PBE0-D3(BJ) gives the gas-phase reaction WEtCl5 → WCl5 + Et a W-C distance to the leaving ligand in the reactant of 2.138 Å, a total Wiberg-Mayer bond order to the leaving ligand of 0.85, a relaxed force constant of the bond that breaks of 154 N/m, a Bader charge on the leaving ligand in the reactant of -0.16 e and an electronic dissociation energy to unrelaxed fragments of 229 kJ/mol.

PBE0-D3(BJ) predicts that the gas-phase reaction W(iPr)F5 → WF5 + iPr has a W-C distance to the leaving ligand in the reactant of 2.126 Å, a total Wiberg-Mayer bond order to the leaving ligand of 0.85, a relaxed force constant of the bond that breaks of 196 N/m, a Bader charge on the leaving ligand in the reactant of -0.11 e and an electronic dissociation energy to unrelaxed fragments of 284 kJ/mol.

PBE0-D3(BJ) predicts that the gas-phase reaction W(CO)5(NH3) → W(CO)4(NH3) + CO has a W-C distance to the leaving ligand in the reactant of 2.036 Å, a total Wiberg-Mayer bond order to the leaving ligand of 0.87, a relaxed force constant of the bond that breaks of 245 N/m, a Bader charge on the leaving ligand in the reactant of -0.32 e and an electronic dissociation energy to unrelaxed fragments of 225 kJ/mol.